First-principles data

[r2SCAN+rVV10] amorphous HfAl2O5, reaction Al-O + H2O → Al-OH + H-O of one molecule with one Al-O bond, at one 1.77 Å bond picked as typical, with the attacked Al bonded to 4 O, and the leaving O to 2 Al and 1 Hf at angles of 113° and 142° to the bond, with the molecule beside it, before it reacts (remark: a learned potential made the glass; other bonds change too): attacked-Al Bader charge = 2.48 e, q_Bader(leaving O) = -1.57 e, Bader charge of the molecule-derived O = -1.35 e, Bader charge q(H) of the transferred atom = 0.63 e
[r2SCAN+rVV10] amorphous phase of Al₂O₃, reaction Al-O + H2 → Al-H + H-O of one molecule with one Al-O bond, one typical site with d(Al–O) = 1.78 Å, CN(attacked Al) = 5 O, CN(leaving O) = 3 Al, ∠Al–O–Al = 129° and 136° to this bond, evaluated in the reactant complex (remark: a learned potential made the glass): attacked-Al Bader charge = 2.51 e, q_Bader(leaving O) = -1.66 e, Bader charge on the attacking H atom of the molecule = 0.00 e, Bader charge q(H) of the transferred atom = -0.02 e